According to r2SCAN+rVV10, NpSm₃K₃S₈ (R-3m) has a formation energy of -2.1 eV per atom.
At the r2SCAN+rVV10 level, Re₂NaO₂Cl₆ (Immm) shows a DOS at EF of 0.20 per eV per atom.
According to r2SCAN+rVV10, C15H15BF4N2 (P21) has a volume of 9 A^3/atom.
At the r2SCAN meta-GGA level, RuCa₃C₄ (C2/m) shows a ρλ along the worst axis of 363 ×10⁻¹⁶ Ω m².
According to r2SCAN meta-GGA, Co₅Fe₁₁ (P4/mmm) has a plasma frequency of 6.14 eV, a root-mean-square Fermi velocity of 6.55 ×10⁵ m/s, a product of electrical resistivity ρ and carrier mean free path λ of 10.8 ×10⁻¹⁶ Ω m², an ωp,min of 6.07 eV, a largest intraband plasma frequency of 6.27 eV and an electrical resistivity times electron mean free path (ρ·λ) for transport along the best axis of 10.1 ×10⁻¹⁶ Ω m².
At the r2SCAN meta-GGA level, Eu2InNbO6 (P21/c) shows an In quadrupolar coupling magnitude of 23.0 MHz, an In NQR frequency ν_NQR (highest line) of 3.50 MHz, an EFG Vzz (Nb) of -1.99 ×10²¹ V/m², an EFG asymmetry (Nb) of 0.48, a Nb quadrupolar coupling magnitude of 15.4 MHz and a Nb NQR frequency ν_NQR (highest line) of 2.52 MHz.
According to r2SCAN meta-GGA, Ga₂Ag₄MgSr (R-3m) has an incompressibility of 58 GPa.
At the r2SCAN + SOC level, InTlRb₂Br₄ (P2/m) shows a SOC-induced valence-band spin splitting of 0.00 meV, a valence-band linear Rashba/Dresselhaus spin-splitting coefficient of 0.00 eV Å, a conduction-band spin splitting of 0.00 meV and a spin-splitting parameter α of the conduction band of 0.00 eV Å.
According to r2SCAN meta-GGA, NiAuZn (P21/m) has a modulus of rigidity of 30.0 GPa, an elastic modulus of 84.4 GPa, a Poisson ratio of 0.41, a volumetric mass density of 12.8 g/cm3, a bulk modulus of 149 GPa and a universal anisotropy factor AU of 5.6.
According to r2SCAN meta-GGA, Pt₅Y₄Ca (P4/mmm) has an optical absorption per unit volume of a small spherical particle in water between 400 and 700 nm of 30 μm²/μm³ and an optical absorption per unit volume of a small spherical particle in water between 700 and 1350 nm of 7.7 μm²/μm³.
According to r2SCAN meta-GGA, Al₂ZrSc (Pmmm) has a reflectivity (450 nm) of 48 %, a reflectivity (550 nm) of 51 %, a reflectivity (633 nm) of 52 % and a reflectivity (650 nm) of 52 %.
According to r2SCAN meta-GGA, Ir₂Rh₄Sc₂C (I4/mmm) has a calculated band gap with SOC of 0.00 eV.